Calculated properties

We ran r2SCAN meta-GGA on trigonal ZrTi2Pt3Si3 (No. 156) (-2% biaxial strain in the (0001) plane) and found that its volume is 17 Å3/atom. When D019 WCo3 (No. 194) (+3% biaxial strain in the (10-10) plane, other dimensions held) is calculated with DFT (PBEsol) (remark: without LO-TO splitting), the ω_max(Γ) is 278 cm-1.